Calculated properties

At the r2SCAN+rVV10 level, Fm-3m Th(111) on Pm-3m YbIn(111) shows an ideal work of separation (W_sep) of 2.12 J m-2, a shortest nearest-neighbour distance across the interface of 3.19 Å and a contact potential of -0.397 eV.

According to r2SCAN+rVV10, the HfO2(010) [Pbca]/monoclinic TaON(100) interface has an ideal work of separation (W_sep) of 3.39 J m-2, a shortest nearest-neighbour distance across the interface of 1.96 Å and an interface dipole (ID) of -0.758 eV.

At the r2SCAN+rVV10 with HSE06 band edges level, cubic K2O(111) on cubic Si(111) shows a VBM of the film relative to the substrate of -0.165 eV and a CBM of the film relative to the substrate of 1.93 eV.

According to a dielectric-dependent hybrid+SOC, a NaNbO3/NaSbO3 heterostructure on NaNbO3(001) (remark: this method failed a lab check: barrier for electrons) has a CBM of the second layer relative to the first layer of -0.667 eV.

According to HSE06, CaMg5As4 [No. 164] has a calculated bandgap of 1.67 eV.

According to r2SCAN+rVV10, F-43m BP(111)B on P-3m1 ZrSe2(0001) has an ideal work of separation (W_sep) of 0.416 J m-2, a shortest nearest-neighbour distance across the interface of 2.10 Å and an interface dipole (ID) of 0.0262 eV.

According to r2SCAN, amorphous HfO2 with a NiTi metal gate (remark: a learned potential made the glass; this method failed a lab check: effective work function on HfO₂) has an effective work function of 3.62 eV.

At the r2SCAN+rVV10 level, P42/nmc Zn3P2(001) on P-4m2 InGaAs2(001) [zincblende (100)] shows an ideal work of separation (W_sep) of 0.722 J m-2, a shortest nearest-neighbour distance across the interface of 2.44 Å and an interface dipole (ID) of 0.301 eV.

At the r2SCAN+rVV10 level, the fcc Au(100)/cubic GaN(100) interface shows a shortest nearest-neighbour distance across the interface of 2.13 Å and an interface dipole (ID) of -2.07 eV.

According to r2SCAN+rVV10, the rhombohedral Ba2PCl(10-14)/tetragonal BaHfN2(001) interface has an ideal work of separation (W_sep) of 0.492 J m-2, a shortest nearest-neighbour distance across the interface of 2.81 Å and an interface dipole (ID) of 0.767 eV.

According to r2SCAN+rVV10, the cubic Ca(110)/rocksaline MgMoN2(10-12) interface has a shortest nearest-neighbour distance across the interface of 2.30 Å and an interface dipole (ID) of -1.51 eV.

According to r2SCAN+rVV10, P63/mmc Mg(0001) on Pa-3 SrN2O6(111) has a shortest nearest-neighbour distance across the interface of 1.88 Å and an interface dipole (ID) of -1.29 eV.

At the r2SCAN with HSE06 band edges level, amorphous ZrO2 with a GaZr metal gate (remark: a learned potential made the glass; doubtful) shows a ΦBp of 4.06 eV.

According to r2SCAN+rVV10, the orthorhombic Gd3GaO6(110)/trigonal BaMg2P2(10-11) interface has an ideal work of separation (W_sep) of 1.01 J m-2, a shortest nearest-neighbour distance across the interface of 2.02 Å and an interface dipole (ID) of -0.636 eV.

At the r2SCAN level, Zr3Al [Pm-3m] shows a total magnetic moment per atom of 0.00 μB per atom.

At the r2SCAN with HSE06 band edges level, Ba on ZnS(001) (remark: this method failed a lab check: a barrier's change between two contacts on one III–V crystal; this method failed a lab check: a barrier's change between two nitrides or other such compounds on Si or Ge) shows a ΦBn of 0.874 eV and a ΦBp of 2.48 eV.

According to r2SCAN, the (100) surface plane of Mn5Co6Ga [No. 65] has a γ_surf of 2.30 J m-2.

According to r2SCAN+rVV10 with HSE06 band edges, P63/mmc Sr(0001) on Fm-3m PbF2(111) (remark: this method failed a lab check: a barrier's change between two metals on one substrate) has a ΦBn of 0.876 eV and a ΦBp of 4.55 eV.

At the r2SCAN+rVV10 level, the hexagonal SrCuAs(10-10)/cubic BaO(100) interface shows an ideal work of separation (W_sep) of 0.677 J m-2, a shortest nearest-neighbour distance across the interface of 1.97 Å and an interface dipole (ID) of 1.92 eV.

At the r2SCAN+rVV10 level, the fluorite CaF2(111)/monoclinic B4C(010) interface shows a shortest nearest-neighbour distance across the interface of 1.43 Å.

At the HSE06 with spin-orbit coupling where it matters, over all directions level, Sn4GeTe4Se [No. 160] shows an electron band mass of 0.17 m_e.

At the r2SCAN+rVV10 level, P2/c Lu2WO6(001) on P43212 ZnP2(001), fit 2 shows an ideal work of separation (W_sep) of 1.17 J m-2, a shortest nearest-neighbour distance across the interface of 1.93 Å and an interface dipole (ID) of -0.722 eV.

At the r2SCAN+rVV10 level, monolayer ZrS2 in contact with VS2 shows an unrelaxed work of adhesion of 0.265 J m-2, an interface distance d of 3.27 Å, a WF of the contact of 5.68 eV and a ΔE_vac on adding the sheet of -0.0278 eV.

According to r2SCAN+rVV10 with HSE06 band edges, a cubic TiN(100)/monoclinic Ag2SiS3(001) Schottky contact (remark: this method failed a lab check: a barrier's change between two metals on one substrate) has a ΦBn of 0.0486 eV and a ΦBp of 2.46 eV.

According to r2SCAN+rVV10, the tetragonal VNi3(001)/orthorhombic Mo2C(111) interface has an ideal work of separation (W_sep) of 4.82 J m-2, a shortest nearest-neighbour distance across the interface of 1.95 Å and a contact potential of 0.692 eV.

According to r2SCAN+rVV10 with HSE06 band edges, hexagonal BaAgSb(0001) on cubic GaAs(111)A, coincidence cell 2 has a VBM of the film relative to the substrate of 0.678 eV and a CBM of the film relative to the substrate of -0.273 eV.

According to r2SCAN+rVV10, the hexagonal NbN(10-10)/cubic CaO(100) interface, coincidence cell 2 has a shortest nearest-neighbour distance across the interface of 2.67 Å and an interface dipole (ID) of 1.12 eV.

At the r2SCAN+rVV10 with HSE06 band edges level, cubic RbCaF3(110) on tetragonal CuInS2(110) shows a VBM of the film relative to the substrate of -4.94 eV and a CBM of the film relative to the substrate of 2.59 eV.

At the r2SCAN+rVV10 with HSE06 band edges level, P63/mmc Hf3Al3C5(0001) on P-6m2 GaSe(0001) (remark: this method failed a lab check: a barrier's change between two metals on one substrate) shows a ΦBn of 0.583 eV and a ΦBp of 1.20 eV.

At the r2SCAN level, TiNiCu [No. 107] shows a total magnetic moment per atom of 0.00 μB per atom.

At the r2SCAN+rVV10 level, the 2D heterostructure SrFI/PtTeS shows an areal binding energy of 11.3 meV/Å^2, an interlayer separation of 3.55 Å and an interfacial dipole shift of -0.203 eV.

According to r2SCAN, WAlGe [No. 153] has a first-step mass gain due to Al uptake of 15.9 %.